First-principles data

PW91 predicts that ordered Zr0.5Ti0.5N (P4/mmm) (+2.4% biaxial strain in the (001) plane) has a DOS near EF (about ±0.2 eV) of 0.447 states/eV per atom and an average Fermi velocity of 6.897 10⁵ m/s. SevenNet-l3i5 (machine-learned potential) predicts that Mg14SiAs (Amm2) has a Hill-averaged shear modulus GH of 7.92 GPa, a Young's modulus (Voigt–Reuss–Hill average) of 22.05 GPa, a Hill-averaged Poisson ratio of 0.392, a longitudinal sound velocity vl (polycrystalline) of 4.603 km s⁻¹, a transverse wave speed cT in a polycrystalline solid of 1.944 km s⁻¹ and a θD from elastic constants of 233.8 K. DFT-LDA gives In3NPAs (P3m1) a DOS near EF (about ±0.2 eV) of 0.127 states/eV per atom. HSE gives SnPtS4 (P-3m1) (+1% biaxial strain in the (0001) plane) a theoretical lowest direct band-gap energy E_dir of 1.947 eV.